Simulation summary

Compound & Space group & System & Functional & Volume [Å³ per atom] \\
\hline
La8P3NS3 & R-3m & +2% biaxial strain in the (10-10) plane & DFT (r2SCAN) & 28.0 \\
Sn2Os3Nb2 & R3m & - & AM05 & 17.5 \\